Calculated properties

rutile SnO<sub>2</sub>, Ca<sub>Sn</sub>
functional: DD-RSH-CAM
remark: this charge state isn't settled
distance from the Ca atom to its nearest neighbour, O (charge +1): 2.11 Å
displacement of the Ca atom from the lattice site (charge +1): 0.14 Å

MgAl<sub>2</sub>O<sub>4</sub> spinel, Ca<sub>Mg</sub>
functional: DD-RSH-CAM
distance from the Ca atom to its nearest neighbour, O (charge +1): 2.09 Å
displacement of the Ca atom from the lattice site (charge +1): 0.01 Å
distance from the Ca atom to its nearest neighbour, O (charge 0): 2.10 Å
displacement of the Ca atom from the lattice site (charge 0): 0.01 Å

zircon (ZrSiO<sub>4</sub>), Ca<sub>Si</sub>
functional: DD-RSH-CAM
remark: this charge state isn't settled
distance from the Ca atom to its nearest neighbour, O (charge +4): 2.19 Å
displacement of the Ca atom from the lattice site (charge +4): 1.67 Å
distance from the Ca atom to its nearest neighbour, O (charge +3): 2.09 Å
displacement of the Ca atom from the lattice site (charge +3): 1.43 Å
distance from the Ca atom to its nearest neighbour, O (charge +1): 2.03 Å
displacement of the Ca atom from the lattice site (charge +1): 1.36 Å

MgZnO2 in Pmc21, Ca on Mg's site, an ordered alloy
functional: HSE06
distance from the Ca atom to its nearest neighbour, O (charge 0): 2.17 Å
displacement of the Ca atom from the lattice site (charge 0): 0.04 Å